First-principles data

According to r2SCAN+rVV10, Ra2PoSe2 (space group I4/mmm) has a ΔE(VB1–VB2) of 0.56 eV.

According to DFT (r2SCAN), Tl2PbOsO6 (space group R-3) has a ΔE(VB1–VB2) of 0.49 eV.

At the DFT (r2SCAN) level, jadeite (NaAlSi2O6) (space group C2/c) shows a ΔE(VB1–VB2) of 0.00 eV.

At the r2SCAN+rVV10 level, RbYTiS4 (space group P2_1/m) shows a ΔE(VB1–VB2) of 0.12 eV.

According to r2SCAN+rVV10, CsLi2NbS4 (space group I-42m) has a ΔE(VB1–VB2) of 0.00 eV.

According to r2SCAN+rVV10, K3LaSm2S6 (space group C2/m) has a ΔE(VB1–VB2) of 0.00 eV.

At the r2SCAN+rVV10 level, Tl3ScSb2Se6 (space group C2/m) shows a ΔE(VB1–VB2) of 0.42 eV.

At the DFT (r2SCAN) level, NbSb3(PO4)6 (space group R3) shows a ΔE(VB1–VB2) of 1.59 eV.

At the r2SCAN+rVV10 level, CuMgInTe3 (space group Cm) shows a ΔE(VB1–VB2) of 0.04 eV.

At the DFT (r2SCAN) level, NaLi2RuH5 (space group Immm) shows a ΔE(VB1–VB2) of 0.33 eV.

At the DFT (r2SCAN) level, Ga2MoO6 (space group P4_2/mnm) shows a ΔE(VB1–VB2) of 0.33 eV.

According to DFT (r2SCAN), Ba2SnOF6 (space group Cc) has a ΔE(VB1–VB2) of 0.14 eV.

At the r2SCAN+rVV10 level, MgHg3Te4 (space group Pmn21) shows a ΔE(VB1–VB2) of 0.00 eV.

At the DFT (r2SCAN) level, SrReO3 (space group C2/m) shows a ΔE(VB1–VB2) of 0.97 eV.

According to r2SCAN+rVV10, Se2S (space group P1) has a ΔE(VB1–VB2) of 0.05 eV.

According to r2SCAN+rVV10, SnCl2·2H2O (space group P2_1/c) has a ΔE(VB1–VB2) of 0.00 eV.

At the DFT (r2SCAN) level, K3ErY2O6 (space group C2/m) shows a ΔE(VB1–VB2) of 0.00 eV.

At the r2SCAN+rVV10 level, K2NaTlAs2 (space group Ibam) shows a ΔE(VB1–VB2) of 0.10 eV.

At the DFT (r2SCAN) level, KNaPa2O6 (space group R3) shows a ΔE(VB1–VB2) of 0.00 eV.

According to DFT (r2SCAN), NaMgF3 (space group Cmcm) has a ΔE(VB1–VB2) of 0.00 eV.

At the r2SCAN+rVV10 level, C5H5ClCuN3O2 (space group P21/c) shows a ΔE(VB1–VB2) of 0.00 eV.

According to DFT (r2SCAN), Li10PbSi2O10 (space group C2/m) has a ΔE(VB1–VB2) of 0.42 eV.

According to DFT (r2SCAN), Ba5H(BO3)3 (space group C2221) has a ΔE(VB1–VB2) of 0.00 eV.

According to r2SCAN+rVV10, Rb3LaBr6 (space group P21/c) has a ΔE(VB1–VB2) of 0.00 eV.

According to r2SCAN+rVV10, C14H14Cl2Sn (space group C2/c) has a ΔE(VB1–VB2) of 0.00 eV.

According to DFT (r2SCAN), Ga4SnS7 (space group Pmn2_1) has a ΔE(VB1–VB2) of 0.00 eV.

At the DFT (r2SCAN) level, Sn3(P2O7)2 (space group P2_1/c) shows a ΔE(VB1–VB2) of 0.00 eV.

According to DFT (r2SCAN), Ca3V2O8 (space group R-3m) has a ΔE(VB1–VB2) of 0.07 eV.

At the DFT (r2SCAN) level, Tl2CaP2O6 (space group R-3m) shows a ΔE(VB1–VB2) of 0.79 eV.

According to DFT (r2SCAN), CaZnOSe (space group Pca2_1) has a ΔE(VB1–VB2) of 0.07 eV.

According to DFT (r2SCAN), Li3Ca2PaSe6 (space group C2/m) has a ΔE(VB1–VB2) of 0.10 eV.

At the r2SCAN+rVV10 level, RbNaAg2Cl4 (space group I222) shows a ΔE(VB1–VB2) of 1.62 eV.